Computed values

crystal  space group  method  magnetic polarization J [T]  spin polarization ratio at the Fermi level [%]
MnFeCrSe4  #91  r2SCAN  0.23  100
La4Pd2O  I4/mmm  r2SCAN  0.020  10
CaEu2IrO6  #14  r2SCAN  0.97  100
Sr3Mn2RhO9  #164  r²SCAN+U  0.54  -45